Compound	System	Method	Remark	ΔBE(Ni 2p3/2) vs. the substrate peak [eV]
clean (010)-oriented NiSi surface (Pnma convention, b shorter than a and c)	surface Ni atom (bonded to 5 Si, and to B of the adsorbate; 0.1 Å below the adsorbate-free surface's top heavy atom) beside intact adsorbed BH3, areal coverage of 0.89 per square nanometer	RPBE ΔSCF on r2SCAN+rVV10 geometries	its lab check passed, but had no case like this; the thin slab distorts; the surface is metastable, as it has a lower form	-0.59